- SnGeSi2O8 [C2, no. 5]: r²SCAN (remark: doubtful: it includes the strain energy of another functional's geometry) mixing energy relative to GeSiO4 and SnSiO4 in the C2221 structure 0.767 meV/atom